Simulation summary

With HSEsol, we obtain for the monoclinic InSb3Se6(010) surface (P2_1/m) (d_slab = 6.1 Å) (remark: doubtful) an electron affinity of 4.35 eV.
With PBEsol, we obtain for the point defect Mg_Ag in tetragonal SrScAg2 (P4/mmm) (substituted fraction x = 1/16) a substitution energy of 0.58 eV.
Calculations on Sc2Bi3SbTe9 (Cm) with SCAN (remark: doubtful: it includes the strain energy of another functional's geometry) yield a formation energy of -0.54 eV per atom.
With LDA, we obtain for Mo2IrCo (P4/mmm) (remark: doubtful: it includes the strain energy of another functional's geometry) a formation energy of -0.14 eV per atom.